DFT results

Compound, System, Theory, Remark, Adsorption energy (negative if bound) [eV]
RhCp(CO)2 adsorbed on Rh(211) precovered with 7.3 CO per nm², 1.78 nm² cell, rev-vdW-DF2, this method missed its lab check on clean surfaces, -3.48